Calculated properties

With DFT (r2SCAN), we obtain for BaMg₁₃ (space group Fm3̄c, #226) a ħω_p (intraband, unscreened) of 2.86 eV, a position of the lowest plasmon resonance of 9.95 eV, a localised surface plasmon Q factor (−ε_1/ε_2) for 633 nm light of 1.5, a solar-weighted absorptance of an optically thick sample of 20 %, a visible light transmission (VLT) through a 10 nm film of 23 % and a mean interband ε″ (800–2500 nm) of 80. Calculations on Sr₃Au₃Sn₂ (space group Cmcm, #63) with DFT (r2SCAN) yield a ħω_p (intraband, unscreened) of 3.08 eV, a smallest principal Drude plasma energy ħω_p of 2.17 eV, a position of the lowest plasmon resonance of 10.75 eV, a localised surface plasmon Q factor (−ε_1/ε_2) for 633 nm light of 0.05, a solar-weighted absorptance of an optically thick sample of 45 % and a visible light transmission (VLT) through a 10 nm film of 32 %. Calculations on Mg2Ni5ZnB2 (space group P4/mbm) with DFT (r2SCAN) yield a ħω_p (intraband, unscreened) of 4.02 eV, a smallest principal Drude plasma energy ħω_p of 3.34 eV, a position of the lowest plasmon resonance of 14.59 eV, a localised surface plasmon Q factor (−ε_1/ε_2) for 633 nm light of 0.35, a solar-weighted absorptance of an optically thick sample of 38 % and a visible light transmission (VLT) through a 10 nm film of 30 %. With DFT (r2SCAN), we obtain for Mg2IrZn (space group Pmmn) a ħω_p (intraband, unscreened) of 5.14 eV, a smallest principal Drude plasma energy ħω_p of 4.52 eV, a position of the lowest plasmon resonance of 15.02 eV, a localised surface plasmon Q factor (−ε_1/ε_2) for 633 nm light of 0.33, a solar-weighted absorptance of an optically thick sample of 36 % and a visible light transmission (VLT) through a 10 nm film of 23 %. With DFT (r2SCAN), we obtain for Ti₄N (space group Cmmm, #65) a ħω_p (intraband, unscreened) of 2.73 eV, a smallest principal Drude plasma energy ħω_p of 2.25 eV, a position of the lowest plasmon resonance of 15.51 eV, a solar-weighted absorptance of an optically thick sample of 45 %, a visible light transmission (VLT) through a 10 nm film of 21 % and a width of the hyperbolic frequency range of 0.00 eV. Calculations on MgRuPtGa (space group F-43m) with DFT (r2SCAN) yield a ħω_p (intraband, unscreened) of 5.95 eV, a position of the lowest plasmon resonance of 18.97 eV, a solar-weighted absorptance of an optically thick sample of 43 %, a visible light transmission (VLT) through a 10 nm film of 30 % and a mean interband ε″ (800–2500 nm) of 14. Calculations on Nb₃Ni₂Pt₃ (space group Immm, #71) with DFT (r2SCAN) yield a ħω_p (intraband, unscreened) of 4.39 eV, a smallest principal Drude plasma energy ħω_p of 3.39 eV, a position of the lowest plasmon resonance of 13.16 eV, a localised surface plasmon Q factor (−ε_1/ε_2) for 633 nm light of 0.07, a solar-weighted absorptance of an optically thick sample of 37 % and a visible light transmission (VLT) through a 10 nm film of 15 %. Calculations on CaMgAg4Ga2 (space group R-3m) with DFT (r2SCAN) yield a ħω_p (intraband, unscreened) of 6.34 eV, a smallest principal Drude plasma energy ħω_p of 5.49 eV, a position of the lowest plasmon resonance of 10.80 eV, a localised surface plasmon Q factor (−ε_1/ε_2) for 633 nm light of 0.96, a solar-weighted absorptance of an optically thick sample of 28 % and a visible light transmission (VLT) through a 10 nm film of 33 %. Calculations on ZrCu6Ga6 (space group Immm) with DFT (r2SCAN) yield a ħω_p (intraband, unscreened) of 5.14 eV, a smallest principal Drude plasma energy ħω_p of 5.05 eV, a position of the lowest plasmon resonance of 15.26 eV, a localised surface plasmon Q factor (−ε_1/ε_2) for 633 nm light of 0.01, a solar-weighted absorptance of an optically thick sample of 38 % and a visible light transmission (VLT) through a 10 nm film of 20 %. With DFT (r2SCAN), we obtain for Mg₃Pt₄Ge₄ (space group Immm, #71) a ħω_p (intraband, unscreened) of 4.89 eV, a smallest principal Drude plasma energy ħω_p of 4.26 eV, a position of the lowest plasmon resonance of 18.05 eV, a localised surface plasmon Q factor (−ε_1/ε_2) for 633 nm light of 0.21, a solar-weighted absorptance of an optically thick sample of 38 % and a visible light transmission (VLT) through a 10 nm film of 25 %. With DFT (r2SCAN), we obtain for ScMgAgAu (space group F4̄3m, #216) a ħω_p (intraband, unscreened) of 5.77 eV, a position of the lowest plasmon resonance of 11.01 eV, a localised surface plasmon Q factor (−ε_1/ε_2) for 633 nm light of 0.62, a solar-weighted absorptance of an optically thick sample of 32 %, a visible light transmission (VLT) through a 10 nm film of 44 % and a mean interband ε″ (800–2500 nm) of 34. With DFT (r2SCAN), we obtain for V₄NiGa (space group Cmmm, #65) a ħω_p (intraband, unscreened) of 4.59 eV, a smallest principal Drude plasma energy ħω_p of 3.12 eV, a position of the lowest plasmon resonance of 18.25 eV, a localised surface plasmon Q factor (−ε_1/ε_2) for 633 nm light of 0.08, a solar-weighted absorptance of an optically thick sample of 38 % and a visible light transmission (VLT) through a 10 nm film of 21 %. Calculations on YbCr2Al20 (space group Fd-3m) with DFT (r2SCAN) yield a ħω_p (intraband, unscreened) of 2.86 eV, a position of the lowest plasmon resonance of 16.63 eV, a localised surface plasmon Q factor (−ε_1/ε_2) for 633 nm light of 0.41, a solar-weighted absorptance of an optically thick sample of 28 %, a visible light transmission (VLT) through a 10 nm film of 13 % and a mean interband ε″ (800–2500 nm) of 88. With DFT (r2SCAN), we obtain for ZrNbAlC (space group P6₃mc, #186) a ħω_p (intraband, unscreened) of 3.66 eV, a smallest principal Drude plasma energy ħω_p of 3.52 eV, a position of the lowest plasmon resonance of 18.03 eV, a solar-weighted absorptance of an optically thick sample of 49 %, a visible light transmission (VLT) through a 10 nm film of 27 % and a width of the hyperbolic frequency range of 0.00 eV. Calculations on Sr2BiAs2 (space group P4/mbm) with r2SCAN+rVV10 yield a ħω_p (intraband, unscreened) of 2.95 eV, a smallest principal Drude plasma energy ħω_p of 2.24 eV, a position of the lowest plasmon resonance of 1.57 eV, an extent of the optically clear region above the plasmon energy of 0.00 eV, a localised surface plasmon Q factor (−ε_1/ε_2) for 633 nm light of 0.46 and a solar-weighted absorptance of an optically thick sample of 46 %. With DFT (r2SCAN), we obtain for CaMg₉Zn₂ (space group I4₁/amd, #141) a ħω_p (intraband, unscreened) of 3.46 eV, a smallest principal Drude plasma energy ħω_p of 3.05 eV, a position of the lowest plasmon resonance of 10.74 eV, a localised surface plasmon Q factor (−ε_1/ε_2) for 633 nm light of 1.3, a solar-weighted absorptance of an optically thick sample of 20 % and a visible light transmission (VLT) through a 10 nm film of 19 %.